Simulation summary

LaCoNiAs2 in #67; PBEsol+DMFT; largest persistent d-electron local moment in the paramagnet: 0.145 μB; maximum short-time (τ = 0) d-shell moment: 1.385 μB
CrSi4P4 in #1; PBEsol+DMFT; largest persistent d-electron local moment in the paramagnet: 2.066 μB; maximum short-time (τ = 0) d-shell moment: 2.621 μB
Mo2V2S7Se in P3m1, neutral Mo-on-V antisite (next to 6 S), 36-atom cell; PBEsol+DMFT; largest persistent d-electron local moment in the paramagnet: 0.488 μB; maximum short-time (τ = 0) d-shell moment: 1.832 μB
K2Ag2TiS4 in C222, neutral O interstitial, 36-atom cell; PBEsol+DMFT; largest persistent d-electron local moment in the paramagnet: 0.027 μB; maximum short-time (τ = 0) d-shell moment: 1.521 μB
CaNiO3 in I4/mcm; PBEsol+DMFT; largest persistent d-electron local moment in the paramagnet: 0.070 μB; maximum short-time (τ = 0) d-shell moment: 1.216 μB; quasiparticle mass enhancement 1/Z: 1.157
Ru2IrCo4 in #8; PBEsol+DMFT; largest persistent d-electron local moment in the paramagnet: 0.629 μB; maximum short-time (τ = 0) d-shell moment: 1.601 μB; quasiparticle mass enhancement 1/Z: 1.801
Pd3Ni7 in P-6m2, Fe substituting for Ni (site 2 of 4), 14.3% Fe; PBEsol+DMFT; largest persistent d-electron local moment in the paramagnet: 2.381 μB; maximum short-time (τ = 0) d-shell moment: 2.689 μB
Ca4Cu2S3O3 in #5; PBEsol+DMFT (remark: doubtful: the run may have ended in a false, metastable or unconverged electronic or spin state); largest persistent d-electron local moment in the paramagnet: 0.006 μB; maximum short-time (τ = 0) d-shell moment: 0.362 μB; quasiparticle mass enhancement 1/Z: 1.000
BaTaRhO6(11-20) slab in #149, film thickness 7.9 Å; PBEsol+DMFT; largest persistent d-electron local moment in the paramagnet: 0.111 μB; maximum short-time (τ = 0) d-shell moment: 1.332 μB; quasiparticle mass enhancement 1/Z: 1.004
SrLaRu2Si2 in #99; PBEsol+DMFT; largest persistent d-electron local moment in the paramagnet: 0.064 μB; maximum short-time (τ = 0) d-shell moment: 1.420 μB
FeCu4Pd4 in #139; PBEsol+DMFT; largest persistent d-electron local moment in the paramagnet: 2.841 μB; maximum short-time (τ = 0) d-shell moment: 2.951 μB
Rh2Sb in Pnma; PBEsol+DMFT; largest persistent d-electron local moment in the paramagnet: 0.095 μB; maximum short-time (τ = 0) d-shell moment: 1.173 μB; quasiparticle mass enhancement 1/Z: 1.165
Sc2Co6B in #225; PBEsol+DMFT; largest persistent d-electron local moment in the paramagnet: 0.299 μB; maximum short-time (τ = 0) d-shell moment: 1.436 μB
V3Co7(100) slab in #12, film thickness 6.2 Å; PBEsol+DMFT; largest persistent d-electron local moment in the paramagnet: 0.622 μB; maximum short-time (τ = 0) d-shell moment: 2.031 μB; quasiparticle mass enhancement 1/Z: 1.934
MnCo4Ga3 in R-3m, Ge substituting for Ga (14-fold site), 1 in 12; PBEsol+DMFT; largest persistent d-electron local moment in the paramagnet: 3.385 μB; maximum short-time (τ = 0) d-shell moment: 3.574 μB
BaNi4O8 in #166, substitutional B impurity at the O site (B_{O}) (site 1 of 2), 1 out of 16; PBEsol+DMFT; largest persistent d-electron local moment in the paramagnet: 1.856 μB; maximum short-time (τ = 0) d-shell moment: 1.900 μB